Relaxed structures from a DFT study of an adlayer of CuCp on Al/Cu-terminated θ-CuAl2(101)

They can include metastable forms and reference structures, such as a clean host or a free molecule. Learned potentials proposed many of the starting structures, and made any amorphous part.

A slab (Al48C35Cu31H35), relaxed in rev-vdW-DF2 with the first 30 atoms held:
149
Lattice="12.0884 0 0 -3.0221 11.6434 0 0 0 25" pbc="T T F"
Al 3.979 2.763 6
Al 10.023 2.763 6
Al 0.957 6.644 6
Al 7.001 6.644 6
Al -2.065 10.525 6
Al 3.979 10.525 6
Cu 0 1.254 6.348
Cu 6.044 1.254 6.348
Cu 3.022 5.135 6.348
Cu 9.066 5.135 6.348
Cu 0 9.016 6.348
Cu 6.044 9.016 6.348
Al 0.957 3.626 6.696
Al 7.001 3.626 6.696
Al 3.979 7.507 6.696
Al 10.023 7.507 6.696
Al 0.957 11.388 6.696
Al 7.001 11.388 6.696
Al 2.065 1.235 7.896
Al 8.11 1.235 7.896
Al -0.957 5.116 7.896
Al 5.088 5.116 7.896
Al 2.065 8.997 7.896
Al 8.11 8.997 7.896
Cu 3.022 3.607 8.244
Cu 9.066 3.607 8.244
Cu 0 7.488 8.244
Cu 6.044 7.488 8.244
Cu 3.022 11.369 8.244
Cu 9.066 11.369 8.244
Al 5.081 2.081 8.606
Al 11.126 2.082 8.618
Al 2.017 5.952 8.607
Al 8.069 5.97 8.609
Al -0.957 9.856 8.592
Al 5.093 9.862 8.599
Al 7.004 3.596 9.713
Al 3.974 7.46 9.725
Al 9.996 7.489 9.678
Al 0.989 3.566 9.795
Al 0.973 11.313 9.782
Al 7.005 11.332 9.814
Cu 3.03 2.016 10.133
Cu 3.047 9.797 10.088
Cu 9.07 9.814 10.101
Cu 9.068 2.037 10.167
Cu -0.036 5.945 10.209
Cu 6.003 5.985 10.246
Al 1.03 0.455 10.427
Al 7.007 0.551 10.431
Al 0.937 8.355 10.401
Al 6.983 8.371 10.35
Al 10.045 4.402 10.498
Al 3.987 4.386 10.558
Al 11.142 2.023 11.625
Al 2.027 5.966 11.635
Al 8.071 5.869 11.712
Al 4.93 2.069 11.786
Cu 8.942 8.192 11.932
Al -1.153 9.744 11.94
Al 4.939 9.854 11.865
Cu 6.075 4.314 12.008
Cu 3.019 8.202 11.963
Cu 3.026 0.339 12.056
Cu 0.079 4.305 12.067
Cu 9.104 0.504 12.166
Al 7.905 2.77 12.231
Al -1.317 6.668 12.223
Al 1.779 2.505 12.289
Al 7.818 10.349 12.333
Al 1.917 10.396 12.293
Al 4.624 6.478 12.531
Cu 6.59 0.604 12.824
Cu 6.567 8.159 12.754
Cu 0.486 0.386 12.94
Cu 0.676 8.227 12.851
Cu 3.418 1.73 14.009
Cu 7.875 4.479 13.985
H 10.52 3.944 14.134
Cu 0.334 10.659 14.119
C -0.898 4.803 14.15
H 3.148 4.233 14.315
C -1.338 6.166 14.255
H 7.356 6.769 14.335
C 0.503 4.777 14.362
H 5.395 5.077 14.415
C 8.801 0.575 14.495
H 5.548 3.087 14.542
H 1.091 3.878 14.505
H 9.729 1.135 14.618
C 0.945 6.1 14.626
C 5.2 6.145 14.575
H 9.746 6.437 14.58
C -0.162 6.966 14.554
C 6.343 7.089 14.611
C 7.475 1.122 14.697
H 6.5 10.129 14.652
C 5.659 10.81 14.666
H 1.489 0.065 14.843
C 6.575 0.039 14.914
H 7.272 2.162 14.941
H 1.963 6.399 14.858
C 4.321 10.474 14.878
C 0.388 0.057 14.974
H -0.218 7.968 14.974
H 3.911 9.479 15.018
C 3.398 3.502 15.088
H 5.556 0.137 15.286
C 4.741 2.979 15.267
H 9.14 9.469 15.284
H 0.135 2.214 15.621
C 8.926 10.488 15.612
C 4.36 6.51 15.678
C 6.127 7.942 15.711
C -0.116 1.168 15.778
H -0.8 9.526 15.907
C 8.114 4.54 16.046
H 3.482 5.958 16.002
H 6.814 8.714 16.049
C 0.167 10.03 16.044
H 1.656 8.307 16.061
H 9.045 2.475 16.231
H 7.043 4.304 16.172
C 4.912 7.604 16.336
C 2.759 3.427 16.375
C 9.123 3.544 16.398
C 1.369 9.292 16.421
C 4.884 2.611 16.616
H 1.746 3.748 16.608
C 8.617 5.793 16.603
H 8.077 6.735 16.615
C 8.177 10.864 16.701
C 11.209 0.658 16.803
C 0.192 11.252 16.828
H 2.409 0.341 16.879
C 10.175 4.178 17.035
H 5.776 2.177 17.064
C 9.854 5.566 17.174
H 4.492 8.098 17.211
C 3.669 2.891 17.285
C 2.075 10.052 17.338
H 11.088 3.702 17.39
H 7.664 10.201 17.399
H 10.703 1.232 17.578
C 1.352 11.252 17.594
H -1.603 6.317 17.651
H 3.032 9.79 17.789
H 4.675 0.382 18.297
H 3.463 2.688 18.335

A slab (Al48C35Cu31H35), relaxed in rev-vdW-DF2 with the first 30 atoms held:
149
Lattice="12.0884 0 0 -3.0221 11.6434 0 0 0 25" pbc="T T F"
Al 3.979 2.763 6
Al 10.023 2.763 6
Al 0.957 6.644 6
Al 7.001 6.644 6
Al -2.065 10.525 6
Al 3.979 10.525 6
Cu 0 1.254 6.348
Cu 6.044 1.254 6.348
Cu 3.022 5.135 6.348
Cu 9.066 5.135 6.348
Cu 0 9.016 6.348
Cu 6.044 9.016 6.348
Al 0.957 3.626 6.696
Al 7.001 3.626 6.696
Al 3.979 7.507 6.696
Al 10.023 7.507 6.696
Al 0.957 11.388 6.696
Al 7.001 11.388 6.696
Al 2.065 1.235 7.896
Al 8.11 1.235 7.896
Al -0.957 5.116 7.896
Al 5.088 5.116 7.896
Al 2.065 8.997 7.896
Al 8.11 8.997 7.896
Cu 3.022 3.607 8.244
Cu 9.066 3.607 8.244
Cu 0 7.488 8.244
Cu 6.044 7.488 8.244
Cu 3.022 11.369 8.244
Cu 9.066 11.369 8.244
Al 5.045 2.051 8.609
Al 11.124 2.089 8.593
Al 8.04 5.94 8.59
Al 2.028 5.962 8.595
Al -0.981 9.858 8.59
Al 5.085 9.86 8.619
Al 9.974 7.497 9.637
Al 7.004 3.559 9.668
Al 3.988 7.471 9.682
Al 0.992 3.576 9.765
Al 0.983 11.342 9.805
Al 7.027 11.363 9.8
Cu 2.985 1.998 10.137
Cu 9.014 2.046 10.105
Cu -0.037 5.96 10.223
Cu 9.015 9.844 10.165
Cu 3.071 9.886 10.195
Cu 5.973 5.865 10.27
Al 0.989 8.381 10.32
Al 6.931 8.354 10.342
Al 10.142 4.354 10.415
Al 0.932 0.475 10.476
Al 6.905 0.65 10.602
Al 4.038 4.242 10.583
Al 8.085 5.885 11.503
Al 11.091 1.983 11.632
Al 2.058 5.924 11.552
Al -1.084 9.65 11.705
Cu 3.002 8.186 11.9
Cu 8.916 8.195 11.899
Al 5.021 9.79 11.86
Cu 2.911 0.275 12.024
Cu 9.013 0.447 11.973
Cu 6.235 3.935 12.005
Al 4.687 1.956 12.064
Cu 0.116 4.295 12.06
Al -1.413 6.595 12.202
Al 1.711 2.425 12.288
Al 4.596 6.384 12.342
Al 8.637 3.207 12.375
Al 1.878 10.477 12.404
Al 7.725 10.383 12.464
Cu 6.602 7.944 12.719
Cu 0.616 8.095 12.672
Cu 6.915 1.583 13.06
H -2.363 10.809 13.687
Cu 9.921 1.698 13.928
Cu -0.177 10.522 14.002
H 5.242 4.761 14.089
Cu 3.02 1.436 14.204
C -0.408 4.919 14.199
H 7.335 6.262 14.238
C 8.768 11.036 14.202
H -0.603 3.849 14.275
H 3.016 3.857 14.3
C 5.125 5.831 14.331
C -1.443 5.917 14.259
H 3.61 8.522 14.338
H 0.247 1.564 14.432
H 1.789 5.091 14.43
C 0.826 5.571 14.368
H 9.59 5.699 14.391
C 3.742 9.6 14.423
C 2.66 10.565 14.352
C 6.352 6.638 14.527
C 0.601 6.961 14.55
C -0.81 7.168 14.52
Cu 8.132 3.27 14.747
H -1.323 8.101 14.734
C 6.266 0.201 14.759
C 11.677 0.75 14.751
C 4.908 10.255 14.78
H 1.34 7.668 14.929
H 5.885 9.808 14.916
H 1.743 10.258 14.886
C 4.598 11.62 15.028
H 5.667 1.043 15.107
C 2.963 3.22 15.189
H 8.298 9.072 15.157
C 8.308 10.158 15.25
H 8.311 0.699 15.45
C 4.232 6.216 15.392
H 5.159 3.099 15.595
H 3.251 5.79 15.587
C 6.133 7.439 15.661
H 0.798 3.366 15.873
H -1.64 9.905 15.916
C 4.152 3.063 15.996
C -0.584 10.155 16.025
C 11.171 0.633 16.057
C 1.846 3.238 16.124
H 6.855 8.111 16.118
H 2.225 0.75 16.234
H 8.702 5.808 16.197
C 4.836 7.199 16.164
C -0.129 11.525 16.235
C 7.881 10.907 16.336
C 8.467 4.762 16.363
H 6.235 4.788 16.515
C 9.414 3.712 16.578
H 10.497 3.82 16.561
C 7.165 4.229 16.552
C 0.339 9.305 16.714
H 11.095 1.451 16.768
H 0.244 8.227 16.823
C 8.68 2.542 16.929
C 7.302 2.853 16.893
H 4.384 7.705 17.017
C 1.063 11.446 16.999
H 6.497 2.16 17.116
H 9.091 1.578 17.209
H 4.676 0.651 17.325
C 3.775 2.969 17.326
C 1.343 10.098 17.281
H 7.442 10.522 17.256
C 2.35 3.063 17.401
H 2.202 9.734 17.843
H 4.439 2.842 18.18
H 1.76 2.988 18.314

A slab (Al48C35Cu31H35), relaxed in rev-vdW-DF2 with the first 30 atoms held:
149
Lattice="12.0884 0 0 -3.0221 11.6434 0 0 0 25" pbc="T T F"
Al 3.979 2.763 6
Al 10.023 2.763 6
Al 0.957 6.644 6
Al 7.001 6.644 6
Al -2.065 10.525 6
Al 3.979 10.525 6
Cu 0 1.254 6.348
Cu 6.044 1.254 6.348
Cu 3.022 5.135 6.348
Cu 9.066 5.135 6.348
Cu 0 9.016 6.348
Cu 6.044 9.016 6.348
Al 0.957 3.626 6.696
Al 7.001 3.626 6.696
Al 3.979 7.507 6.696
Al 10.023 7.507 6.696
Al 0.957 11.388 6.696
Al 7.001 11.388 6.696
Al 2.065 1.235 7.896
Al 8.11 1.235 7.896
Al -0.957 5.116 7.896
Al 5.088 5.116 7.896
Al 2.065 8.997 7.896
Al 8.11 8.997 7.896
Cu 3.022 3.607 8.244
Cu 9.066 3.607 8.244
Cu 0 7.488 8.244
Cu 6.044 7.488 8.244
Cu 3.022 11.369 8.244
Cu 9.066 11.369 8.244
Al 5.042 2.05 8.594
Al 11.151 2.093 8.608
Al 2.018 5.948 8.603
Al 8.064 5.956 8.596
Al -0.985 9.86 8.587
Al 5.106 9.874 8.588
Al 7 3.549 9.651
Al 3.961 7.49 9.687
Al 9.993 7.499 9.664
Al 1.016 3.55 9.816
Al 0.976 11.305 9.793
Al 7.018 11.355 9.837
Cu 9.078 2.038 10.116
Cu 3.085 9.841 10.13
Cu 3.033 1.993 10.164
Cu -0.056 5.931 10.205
Cu 5.955 5.975 10.198
Cu 9.027 9.869 10.184
Al 7.018 0.576 10.45
Al 1.01 8.328 10.354
Al 6.929 8.394 10.36
Al 0.953 0.503 10.476
Al 3.921 4.338 10.544
Al 10.078 4.327 10.533
Al 8.073 5.872 11.514
Al 2.007 6 11.615
Al -1.019 9.687 11.636
Al 11.074 1.99 11.745
Cu 6.025 4.228 11.856
Cu 3.045 8.227 11.947
Cu 8.936 8.181 11.892
Al 4.885 2.002 11.966
Al 4.968 9.853 11.988
Cu 2.999 0.31 12.05
Cu 9.093 0.477 12.091
Cu 0.118 4.29 12.061
Al 7.865 2.74 12.213
Al -1.371 6.606 12.249
Al 1.672 2.351 12.373
Al 4.593 6.4 12.397
Al 1.973 10.479 12.391
Al 7.75 10.293 12.535
Cu 6.572 7.996 12.751
Cu 0.683 8.267 12.779
Cu 6.72 0.563 12.899
H -2.152 10.71 13.643
Cu 10.671 0.697 13.922
H 5.335 4.668 14.144
Cu 0.097 10.557 14.058
Cu 3.249 1.519 14.197
C -0.315 4.989 14.207
H 7.423 6.219 14.206
Cu 8.487 1.807 14.331
H -0.607 3.944 14.286
H 1.897 4.884 14.304
C 0.999 5.487 14.284
C 5.218 5.743 14.342
C -1.227 6.101 14.337
H 9.451 4.053 14.415
C 9.186 10.722 14.448
H 3.456 3.841 14.479
C 6.429 6.588 14.466
C 0.949 6.889 14.528
H 4.225 9.038 14.548
C -0.415 7.268 14.577
C 3.24 11.052 14.583
H 9.837 6.015 14.699
H 2.186 10.748 14.693
H 1.799 7.501 14.824
C 4.291 10.086 14.824
H -0.813 8.217 14.921
H 8.831 8.548 14.869
C 6.68 0.636 15.244
H 0.582 1.168 15.184
C 8.834 9.574 15.236
C 0.03 0.237 15.334
C 9.151 3.506 15.306
C 3.292 3.201 15.352
C 4.321 6.197 15.375
H 6.009 1.462 15.462
H 7.017 4.189 15.491
C 6.191 7.483 15.525
H 1.03 3.222 15.55
H 3.35 5.766 15.604
C 5.29 10.688 15.572
C 7.934 0.391 15.866
H 6.9 8.217 15.888
H 6.215 10.227 15.906
C 2 3.138 16.027
C 7.891 3.751 15.963
C 4.901 7.259 16.052
H -1.085 9.898 16.065
C -0.034 10.204 16.094
H 11.121 2.827 16.202
C 10.068 3.057 16.336
H 5.356 3.256 16.274
C 4.283 3.156 16.409
C 0.331 11.566 16.449
H 2.664 0.767 16.451
C 8.499 10.01 16.522
H 8.395 1.028 16.626
C 8.659 11.411 16.59
H 0.961 8.267 16.681
C 0.978 9.353 16.67
H 4.438 7.831 16.854
C 1.539 11.508 17.169
C 8.027 3.415 17.311
H 8.172 9.376 17.347
C 1.928 10.155 17.299
C 2.219 2.994 17.386
H 11.515 0.387 17.47
C 9.37 2.989 17.536
H 5.089 0.717 17.584
C 3.631 3.015 17.621
H 2.821 9.804 17.815
H 1.448 2.883 18.148
H 7.243 3.474 18.065
H 9.777 2.66 18.491
H 4.107 2.925 18.596
